{"formula": "am-InGaZnO4", "case": "Ga atom (neighbours O at 1.79, 1.83, 1.88 and 1.89 Å; nearest metal Ga at 3.08 Å; 4.19 Å from the defect) at interstitial H (charge 0; as H on metal; nearest metals Zn at 1.7 Å, Zn at 2.7 Å, Zn at 2.8 Å, Ga at 2.9 Å and Zn at 3.0 Å)", "xc": "LAK on r²SCAN geometries", "remark": "a learned potential made the glass; this form is never the stable one in HSE06", "spin-up minus spin-down s-electron count in the atomic PAW sphere [electrons]": 0.001, "p-electron spin moment of the atom within its PAW sphere [electrons]": 0.004, "d-projected spin population within the atomic PAW sphere [electrons]": 0.002}
{"formula": "the gas-phase abstraction Ni(tmeda)Cl2 + SiH3 → Ni(tmeda)Cl + SiH3Cl", "case": "tmeda: tetramethylethylenediamine", "xc": "ωB97X-D3(BJ)", "reaction entropy change ΔS at 298 K and a pressure of 1 bar [J/(mol K)]": 11.7, "ΣZPE(products) − ΣZPE(reactants) [kJ/mol]": 5.5}
{"formula": "amorphous indium gallium zinc oxide with an atomic ratio of In:Ga:Zn = 5:1:6", "case": "O atom (bonded to 2 In and 2 Zn; 3.12 Å from the defect) at an O vacancy (charge +2; the missing O was bonded to 1 In and 3 Zn; nearest metals Zn at 1.8 Å, Zn at 2.4 Å, Zn at 2.5 Å, Zn at 2.9 Å and In at 3.2 Å)", "xc": "LAK on r²SCAN geometries", "remark": "such values missed their lab check; a learned potential made the glass", "¹⁷O C_Q [MHz]": -1.99}
{"formula": "polar Pca2₁ Hf0.5Zr0.5O2 containing Ca on 3.12% of cation sites together with compensating O-site vacancies on 1.56% of O sites", "case": "(111) film, εxx = εyy = 0%, single SQS cell (Zr16Hf15CaO63), lowest unconstrained switching pathway found, 32 f.u. switched", "xc": "HSE06 on r²SCAN+rVV10 geometries", "remark": "not checked against measurements", "transition-state energy for polarization switching, relative to the initial polar state [meV per formula unit]": 43.0}
{"formula": "the gas-phase abstraction Ir(EtCp)(chd) + CH3 → Ir(cyclo[C(CH2CH2)CHCHCHCH])(chd) + CH4", "case": "chd: 1,3-cyclohexadiene", "xc": "ωB97M-V//ωB97X-D3(BJ)", "κ_Eck at 100 °C for the highest-lying TS": 16, "κ_Eck at 200 °C for the highest-lying TS": 4.8, "κ_Eck at 300 °C for the highest-lying TS": 2.8, "κ_Eck at 400 °C for the highest-lying TS": 2.1}
{"formula": "methylated amorphous SiO2 with 2.8 Si-CH3/nm² and 1.4 OH/nm² (model of SiOCH)", "case": "reaction O-H* + Ru(EtCp)(dmpd) → O-Ru(dmpd)* + EtCpH (Ru(EtCp)(dmpd) = (2,4-dimethylpentadienyl)(ethylcyclopentadienyl)ruthenium), surface cell area 1.45 nm², p = 10 Pa", "xc": "transition-state theory on optB88-vdW//r²SCAN+rVV10", "remark": "r2SCAN+rVV10 missed its lab check on sticking probabilities; one patch of a glass that a learned potential made; the slab may have a lower form; with estimated vibrations", "log10(k/s⁻¹) from the adsorbed state at 250 °C": -2.3}
{"formula": "thermal ALD of RhAl on Al/Rh-terminated RhAl(110) from Rh(acac)(CO)2, then Al(CH3CH(CH2)CH3)3", "case": "doses: 10 Pa for 2 s then 100 Pa for 10 s, with 5 s purges, acac: acetylacetonate", "xc": "a mean-field microkinetic model on optB88-vdW//rev-vdW-DF2 (worse than guessing on published processes)", "remark": "this model missed its lab check; the model has no sink for the precursor's carbon, so any that stays limits growth; saturation is unsure, as dense layers rebuild the surface; no growth of RhAl, with solid C favoured; that may be false, as this functional puts deposition too far uphill; the co-reactant alone keeps depositing its own metal", "net growth per cycle (GPC) of Al at 200 °C [atoms/nm²]": 0.00, "net growth per cycle (GPC) of Rh at 200 °C [atoms/nm²]": 0.00}
{"formula": "Si segregated at the Σ3 (112)[1-10] symmetric tilt grain boundary in fcc Cu", "case": "on the most open Cu site of the GB, 1 solute/0.63 nm²", "xc": "r2SCAN", "remark": "this method missed its lab check", "E_seg relative to a substitutional site in bulk Cu (negative if bound) [eV]": 0.05}